Crystal	Space group	Case	Functional	Remark	Theoretical band gap [eV]	experiment
monoclinic Ge3 Se2 Te1	P2_1/m, #11	(010)-oriented surface, film 8.1 angstroms in thickness	HISS	-	1.0	-
rhombohedral C3 Mo1 N1 Ti3	R3m, #160	(11-20)-oriented surface, film 7.6 angstroms in thickness	PBEsol	-	0.0	-
NiPtO3	R-3	(11-20) surface, 5.1 Å film	HISS	not the ground state	1.4	-
hexagonal Au1 Pd6 Sn1	P-6m2, #187	-	LDA	-	0.0	-
Ag7Cu2	R-3	(10-11) surface, 8.3 Å film	HSE06	-	0.0	-
monoclinic Cd1 K2 S4 Sn1	C2, #5	(100)-oriented surface, film 10.6 angstroms in thickness	r²SCAN+D3(BJ)	-	2.3	bulk Cd1 K2 S4 Sn1 (monoclinic): band gap 2.2 eV
hexagonal Ag1 Al3 Ge2 Sc3	P-62m, #189	-	vdW-DF3-opt2	-	0.0	-
monoclinic Se4 Ta3 Te2	Cm, #8	-	LDA	-	0.0	-
tetragonal Cr3 Mo4	I4/mmm, #139	(100)-oriented surface, film 7.5 angstroms in thickness	LDA	-	0.0	-
tetragonal Cu1 Sb2 Y1	P4/nmm, #129	(100)-oriented surface, film 10.6 angstroms in thickness	HSE06	-	0.0	-
CaAg2S2	P-3m1	(11-20) surface, 4.1 Å film	HISS	-	2.6	-
orthorhombic Al2 Ge1 O5	Cmcm, #63	(001)-oriented surface, film 4.7 angstroms in thickness	HSE06	-	4.1	-
In1 N1 Sc2	-	thin film exposing the (10-10) face, about 14 Å thick, orientation given in the ordered crystal's axes, with thallium in place of the outermost indium	HSE06	-	0.0	-
monoclinic Br5 Fr2 Na3	C2/m, #12	(010)-oriented surface, film 4.7 angstroms in thickness	r2SCAN	-	4.6	-
monoclinic ordered Mg0.2Zn0.8Se0.8Te0.2	Cm, #8	(010)-oriented surface, film 8.2 angstroms in thickness	r2SCAN	-	2.6	-
MgSnO2	Ama2	-	HSE06	-	3.0	-
CaLaAgTe3	P21/m	(001) surface, 9.5 Å film	HSE06	-	1.5	-
hexagonal Cs1 H1	P6_3/mmc, #194	(10-10)-oriented surface, film 18.6 angstroms in thickness	HSE06	-	2.3	Cs1 H1 (Fm-3m): band gap 4.4 eV (at zero pressure)
tetragonal Cu8 Se1	I4/mmm, #139	(100)-oriented surface, film 7.8 angstroms in thickness	HSE06	-	0.0	-
YSc2Pd4Zn	R-3m	(11-20) surface, 11.4 Å film	HISS	-	0.0	-
tetragonal Ta1 W4	I4/m, #87	(100)-oriented surface, film 14.2 angstroms in thickness	r2SCAN	-	0.0	-
Cu2CdI4	Fmm2	-	HSE06	-	2.7	-
monoclinic ordered Mg0.5Cd0.25Hg0.25Se	Cm, #8	(010)-oriented surface, film 6.4 angstroms in thickness	HISS+SOC	-	2.9	-
tetragonal Ba3 La1 O4	I4/mmm, #139	(100)-oriented surface, film 13.4 angstroms in thickness	r2SCAN	-	0.0	-
orthorhombic ordered MgS0.2Se0.8	Imm2, #44	-	GW (G0W0@r²SCAN)	-	4.4	-
CuGaBr4	C2	-	GW (G0W0@HSE06)	-	4.2	-
Ga1 N1	-	thin film exposing the (110) face, about 8 Å thick, with scandium in place of the outermost gallium	r2SCAN	-	0.9	-
monoclinic Al2 In1 N6 Sc3	Cm, #8	-	HSE06	-	3.2	-
RbKCl2	Fm-3m	-	HSE06	-	6.2	-
tetragonal Cu1 Ni1 Te1	P4/nmm, #129	(001)-oriented surface, film 17.3 angstroms in thickness	SCAN+rVV10	-	0.0	-
F6 Ga1 Nb1	-	thin film exposing the (001) face, thickness: approx. 13 Å, indexing: ordered cell	HSE06	-	3.8	-
tetragonal Al2 C1 O1	I-42d, #122	(110)-oriented surface, film 9.4 angstroms in thickness	HSE06	-	2.2	-